First-principles data

[rev-vdW-DF2] ScGeBiTe4 in R3m, #160, Ti-for-Sc substitution, 1 in 4: total magnetization of the cell = 0.997 Bohr magnetons, maximum spin magnetic moment on a single atom = 0.735 Bohr magnetons
[RPBE] ZnO in P42/mnm, #136, P-for-O substitution, 1 in 16: total magnetization of the cell = 1 Bohr magnetons, maximum spin magnetic moment on a single atom = 0.467 Bohr magnetons
[PBE] ZnK4P2 in R-3m, #166, S-for-P substitution, 1 in 8 (remark: doubtful): total magnetization of the cell = 0.000 Bohr magnetons, maximum spin magnetic moment on a single atom = 0.000 Bohr magnetons
[PBEsol] α-Li3N, neutral Li vacancy (6-fold site), 32-atom cell (remark: doubtful): total magnetization of the cell = 0.933 Bohr magnetons
[HSE06] MoW2S3Se3, P-for-Se substitution (site 3 of 3) in a sheet, 11.1% P (remark: doubtful): total magnetization of the cell = 1 Bohr magnetons
[PBE] CoPdO2 delafossite, N-for-O substitution, 25% N: total magnetization of the cell = 0.535 Bohr magnetons, maximum spin magnetic moment on a single atom = 0.367 Bohr magnetons
[PBE+D3(BJ)] SbSeI in Pnma, #62, Te-for-I substitution, 12.5% Te: total magnetization of the cell = 0.998 Bohr magnetons, maximum spin magnetic moment on a single atom = 0.311 Bohr magnetons
[PBE+D3(BJ)] RbLiCu2Te2 in P-3m1, neutral Te-on-Cu antisite, 24-atom cell (remark: doubtful: the moment doesn't fit the electron count, so bands are partly filled on this k-mesh): total magnetization of the cell = 0.522 Bohr magnetons, maximum spin magnetic moment on a single atom = 0.073 Bohr magnetons
[PBE] FeKTe2 in C2/c, #15, Cd-for-Fe substitution, under +3% of biaxial strain in the (010) plane, 1 in 8 (remark: doubtful: the moment doesn't fit the electron count, so bands are partly filled on this k-mesh): total magnetization of the cell = 4.673 Bohr magnetons, maximum spin magnetic moment on a single atom = 3.067 Bohr magnetons
[PBEsol] In3AlO6 in R3, neutral In vacancy (site 1 of 3), 40-atom cell: total magnetization of the cell = 3 Bohr magnetons, maximum spin magnetic moment on a single atom = 0.332 Bohr magnetons
[LDA] ZrSnS4 in P3m1, N substituting for S (site 3 of 8), 1 in 24 (remark: doubtful): total magnetization of the cell = 1 Bohr magnetons
[PBEsol] monoclinic HfO2, Bi-for-Hf substitution, 1 in 8: total magnetization of the cell = 0.995 Bohr magnetons, maximum spin magnetic moment on a single atom = 0.169 Bohr magnetons
[PBEsol] CaMgSi in Pnma, Ta substituting for Ca, 1 in 8 (remark: doubtful: the moment doesn't fit the electron count, so bands are partly filled on this k-mesh): total magnetization of the cell = 0.856 Bohr magnetons, maximum spin magnetic moment on a single atom = 0.273 Bohr magnetons
[PBEsol] ordered MgGa0.5Al1.5O4 in P1, #1, Ge-for-Al substitution (site 3 of 3), 1 in 6 (remark: doubtful: it relaxed to a cell whose proportions differ from the given one's by over 8%): total magnetization of the cell = 0.124 Bohr magnetons, maximum spin magnetic moment on a single atom = 0.040 Bohr magnetons
[PBEsol] spinel Sn3N4 in Fd-3m, #227, neutral Sn vacancy (6-fold site), 28-atom cell: total magnetization of the cell = 4.002 Bohr magnetons, maximum spin magnetic moment on a single atom = 0.399 Bohr magnetons
[optB86b-vdW] ScAlN2 in C2/m, Cd substituting for Al, under +1% of biaxial strain in the (11-20) plane ({110} on the underlying cubic axes), 11.1% Cd (remark: doubtful): total magnetization of the cell = 0.332 Bohr magnetons, maximum spin magnetic moment on a single atom = 0.066 Bohr magnetons